First-principles data

formula, symmetry, method, bulk elastic modulus [GPa]
hexagonal MgCu3B, P63/mmc, GGA-PBEsol, 131